crystal  system  theory  remark  result
bare TiN(100)  reaction C2H6ClSi* → CH3* + CH3ClSi* at a full inhibitor layer of dichlorodimethylsilane (bound by SiMe2Cl2 → SiC2H6Cl* + Cl*; 1.7 per nm²), 1.78 nm² cell  transition-state theory on r2SCAN+rVV10  this method missed its lab check on layers' densities and losses; with estimated vibrations  Arrhenius Ea,fwd at 250 °C 1.69 eV; common logarithm of the preexponential factor (in s⁻¹) of the forward rate constant at 250 °C 13.2; lg(k_forward/s⁻¹) at 250 °C -3.1; log10 of the forward rate per site in s⁻¹ at 250 °C, ignoring the reverse reaction -3.1
amorphous HfO2 surface bearing 6.7 OH groups per nm²  reaction FC6H4NH2* → FC6H4NH2 at a full inhibitor layer of FC6H4NH2 (bound by FC6H4NH2 + OH* → C6H5NF* + H2O; 3.3 per nm²), supercell area of 1.19 nm²  transition-state theory on rev-vdW-DF2//r2SCAN+rVV10  r2SCAN+rVV10 missed its lab check on layers' densities and losses; one patch of a glass that a learned potential made; the saddle may be that of another motion  Arrhenius Ea,fwd at 250 °C 0.34 eV; lg(k_forward/s⁻¹) at 250 °C 10.0; log10 of the backward rate constant (s⁻¹) at 250 °C 9.6
clean Pt(111)  reaction C4H9S* → C4H8 + SH* at a full inhibitor layer of butanethiol (bound by BuSH → C4H9S* + ½ H2; 5.4 per nm²), supercell area of 1.67 nm²  transition-state theory on rev-vdW-DF2//r2SCAN+rVV10  r2SCAN+rVV10 missed its lab check on layers' densities and losses; a higher saddle may lie on the way; the reference surface relaxed to a lower form; with estimated vibrations  Arrhenius Ea,fwd at 250 °C 1.54 eV; lg(k_forward/s⁻¹) at 250 °C -1.9
bare Cu(111)  reaction 2 PC8H18O3* → PC8H18O2* + PC8H17O3* + HO* at a full inhibitor layer of octylphosphonic acid (bound by OctPO3H2 → PC8H18O3* + ½ H2; 5.4 per nm²), 1.48 nm² cell  transition-state theory on rev-vdW-DF2//r2SCAN+rVV10  r2SCAN+rVV10 missed its lab check on layers' densities and losses; a lower path may exist; other bonds change too; with estimated vibrations  Arrhenius Ea,fwd at 250 °C 2.57 eV; lg(k_forward/s⁻¹) at 250 °C -11.3; log10 of the forward rate per site in s⁻¹ at 250 °C, ignoring the reverse reaction -11.3
amorphous WO3 with 4.1 OH/nm² (model of the native oxide on W)  reaction C5H13O3Si* + H* → C5H14O3Si at a full inhibitor layer of trimethoxy(propyl)silane (bound by Si(nPr)(OMe)3 + H* → SiC5H13O2* + CH4O; 2.0 per nm²), supercell area of 1.46 nm²  transition-state theory on rev-vdW-DF2//r2SCAN+rVV10  r2SCAN+rVV10 missed its lab check on layers' densities and losses; one patch of a glass that a learned potential made; the reference surface relaxed to a lower form  Arrhenius Ea,fwd at 250 °C 1.71 eV; lg(k_forward/s⁻¹) at 250 °C -3.7; log10 of the backward rate constant (s⁻¹) at 250 °C 2.4
clean W(110)  reaction C3H4F3S* → C3H4F3* + S* at a full inhibitor layer of CF3C2H4SH (bound by CF3C2H4SH → C3H4SF3* + ½ H2; 6.1 per nm²), supercell area of 1.48 nm²  transition-state theory on rev-vdW-DF2//r2SCAN+rVV10  r2SCAN+rVV10 missed its lab check on layers' densities and losses; the top and products are at different molecules of the layer; with estimated vibrations  Arrhenius Ea,fwd at 250 °C 0.48 eV; lg(k_forward/s⁻¹) at 250 °C 8.4; log10 of the forward rate per site in s⁻¹ at 250 °C, ignoring the reverse reaction 8.4
clean Ru(0001)  reaction C8H20NSi* → CH2* + C7H18NSi* at a full inhibitor layer of (tert-butyl)(dimethylamino)dimethylsilane (bound by SiMe2(tBu)(NMe2) → SiC8H20N* + ½ H2; 1.9 per nm²), supercell area of 1.57 nm²  transition-state theory on rev-vdW-DF2//r2SCAN+rVV10  r2SCAN+rVV10 missed its lab check on layers' densities and losses; other bonds change too; with estimated vibrations  Arrhenius Ea,fwd at 250 °C 0.49 eV; lg(k_forward/s⁻¹) at 250 °C 8.3; log10 of the forward rate per site in s⁻¹ at 250 °C, ignoring the reverse reaction 8.3